Formula; Space group; Case; Method; Result
Y3Ga4N7; C2/m, no. 12; -; DFT (r2SCAN); calculated band gap 2.00 eV
In2GeSiO7; Cm, no. 8; under uniaxial strain of -1% in the [010] direction; SevenNet-l3i5 (machine-learned potential); volume 12.9 Å3/atom